First-principles data

We ran HSE06 on r2SCAN geometries on an O atom (bonded to 2 In and 1 Zn; 4.00 Å from the defect) at an O vacancy (charge +2; the missing O was bonded to 3 Ga; nearest metals Ga at 1.7 Å, Ga at 2.1 Å, Ga at 2.7 Å, Ga at 2.7 Å and In at 3.3 Å) in amorphous InGaZnO4 (cooled at 3 K/ps) (remark: such values missed their lab check; a learned potential made the glass; includes a lasting rearrangement of the glass) and found that its quadrupole coupling C_Q of ¹⁷O is 6.40 MHz.